Simulation summary

LDA run on TiSnSe4 in P2/m (remark: without LO-TO splitting) finished: highest-frequency Γ mode without LO–TO splitting = 280 cm⁻¹
PBEsol run on In6As5Sb in Cm (remark: without LO-TO splitting) finished: highest-frequency Γ mode without LO–TO splitting = 223 cm⁻¹
PET-MAD-S 1.6 (machine-learned potential) run on SnGeSTe in R3m (remark: doubtful: it relaxed to a cell whose proportions differ from the given one's by over 8%; without LO-TO splitting) finished: highest-frequency Γ mode without LO–TO splitting = 222 cm⁻¹
EAM (force field) run on MgAg in R-3m (remark: doubtful: it relaxed to a cell whose proportions differ from the given one's by over 8%; without LO-TO splitting) finished: highest-frequency Γ mode without LO–TO splitting = 243 cm⁻¹